Simulation summary

DFT (r2SCAN) run on BaCa2ZnS4 (Cmcm) finished: nearest-neighbour Zn–S distance = 2.30 Å, nearest-neighbour Ca–S distance = 2.79 Å, nearest-neighbour Ba–S distance = 3.19 Å